DFT results

| Crystal | Symmetry | Case | Functional | Remark | Result | lab value |
|---|---|---|---|---|---|---|
| SbS2 | C2/m, monoclinic | - | r2SCAN+D3(BJ) | - | calculated band gap 1.33 eV | - |
| HfIn2Al | I-4m2, tetragonal | - | LDA | - | volume 19.5 Å³/atom | - |
| MgVO3 | Cmcm, orthorhombic | -3% axial strain in the [001] direction | PBEsol | - | magnetic moment 0.20 μB/atom | - |
| NiAg5 | Cmmm, orthorhombic | (001) in-plane biaxial strain of +0.75% | r2SCAN | - | density of states within about 0.2 eV of the Fermi level 0.352 states/eV per atom; energy relative to the unstrained cell 0.405 meV/atom; mean in-plane stress, positive in tension 0.525 GPa | - |
| WVSi2 | P4mm, tetragonal | - | AM05 | - | density of states within about 0.2 eV of the Fermi level 0.490 states/eV per atom; mean Fermi velocity 3.524 10⁵ m/s | - |
| VZr2Se5S | Cm | - | HSE06+D3(BJ) | - | magnetic moment 0.11 μB/atom | - |
| ZrPtAg2 | Cmcm, orthorhombic | at the lattice parameters of ZrPtPd2 | HSE06 | - | density of states within about 0.2 eV of the Fermi level 0.485 states/eV per atom | - |
| VOCl | C2/m | - | TM | doubtful: it includes the strain energy of another functional's geometry | formation energy -1.84 eV/atom | VOCl (Pmmn): formation enthalpy = -144 kcal/mol, or -2.08 eV/atom (298 K) |
| Cu3Si2 | R-3m, rhombohedral | - | PBEsol | - | density of states within about 0.2 eV of the Fermi level 0.268 states/eV per atom | - |
| Ti2HfIn | Cmmm, orthorhombic | - | PBEsol | - | volume 18.9 Å³/atom | - |
| CaIr2C2 | Fddd, orthorhombic | - | optB88-vdW | - | formation energy 0.01 eV/atom | - |
| Sn2AsS | R-3m, rhombohedral | -1.2% axial strain in the [11-20] direction | HISS | - | volume 23.5 Å³/atom | - |
| LaScTa2O8 | C2, monoclinic | (100) in-plane biaxial strain of -2% | LDA | - | calculated band gap 3.60 eV | - |
| Sc2InYN4 | C2/m, monoclinic | - | HSE06 | - | calculated band gap 1.98 eV | - |
| ScTi2B4 | Immm, orthorhombic | - | r2SCAN | - | density of states within about 0.2 eV of the Fermi level 0.415 states/eV per atom | - |
| GeSiCSn | Cc | at 2.5 GPa | HSE06 | - | longest distance from Si to its first shell of neighbours 1.910 Å; change in volume -2.107 % | - |
| CsPbBr3 | Cmcm | +2.4% biaxial strain in the (010) plane | r2SCAN | - | lattice constant a 4.619 Å; lattice constant b 14.24 Å; lattice constant c 11.89 Å; density 4.925 g/cm³; mean distance to the nearest neighbour 3.186 Å; shortest distance from Br to its first shell of neighbours 3.049 Å | unstrained CsPbBr3 (orthorhombic, Pnma): density = 4.86 g/cm³ |
| CuIn2SbSe2 | I-4m2 | on the lattice of CuIn2AsSe2 | HSE06 | - | calculated band gap 0.43 eV | - |
| YAgTe2 | P2/m | - | r2SCAN | - | lowest optical phonon at the zone centre (negative if imaginary) 35.88 cm⁻¹ | - |
| SrRuRhP2 | I-4m2 | - | HSE06 | - | calculated band gap 0.00 eV | - |
| Ba4BiSb3O10 | P1, triclinic | - | HSE06 | - | hole mass (harmonic mean over directions) 1.644 m_e; shear modulus (Hill average) 21.39 GPa; Young's modulus (Hill average) 54.54 GPa; highest zone-centre vibration of the computed cell 669.4 cm⁻¹; energy of mixing from Ba2Bi2O5 and Ba2Sb2O5 in the P21/c structure -9.617 meV/atom; Poisson's ratio (Hill average) 0.275 | - |
| IrRu3 | P63/mmc, hexagonal | - | r2SCAN | - | density of states within about 0.4 eV of the Fermi level 0.820 states/eV per atom; shear modulus (Hill average) 206.2 GPa; Young's modulus (Hill average) 517.6 GPa; elastic constant C11 637.1 GPa; elastic constant C12 204.8 GPa; elastic constant C13 193.2 GPa | - |
| MgYZn2Ga | I-4m2, tetragonal | - | PET-OMat-S (machine-learned potential) | - | elastic constant C11 64.90 GPa; elastic constant C12 72.68 GPa; elastic constant C13 50.62 GPa; elastic constant C33 99.36 GPa; elastic constant C44 40.11 GPa | - |
| InSbTe3 | P21/m, monoclinic | - | r2SCAN | - | mean distance from the In site to its 6 nearest neighbours 3.084 Å | - |